Computed values

At the r²SCAN level, MgHfRhCu (F-43m) shows a Hf 5d PDOS per atom integrated over occupied states of 3.2, a hafnium 5d band centre (filled states only, Fermi level at zero) of -2.63 eV, a Rh 4d PDOS per atom integrated over occupied states of 8.5, a rhodium 4d band centre (filled states only, Fermi level at zero) of -2.80 eV, a Cu 3d PDOS per atom integrated over occupied states of 9.7 and a copper 3d band centre (filled states only, Fermi level at zero) of -3.51 eV.
According to r²SCAN+rVV10, triclinic C7H11KO9S (P-1, No. 2) has an O 2p PDOS per atom integrated over occupied states of 4.9, a barycentre of the filled part of the O 2p band referenced to the valence band edge Ev of -3.95 eV, a S 3p PDOS per atom integrated over occupied states of 1.5 and a barycentre of the filled part of the S 3p band referenced to the valence band edge Ev of -7.00 eV.